Simulation summary

With HSE06+SOC, we obtain for Cu2Sr2O5 [Pbam, no. 55] a smallest eigenvalue of the electron effective-mass tensor of 0.17 m_e, an electron effective mass along the heaviest direction of 1.1 m_e, an n-type DOS effective mass of 0.52 m_e, a Nc at room temperature of 9.4e+18 cm^-3, a valence-band hole effective mass of 1.1 m_e and an effective mass of holes mh along the lowest-mass direction of 0.77 m_e.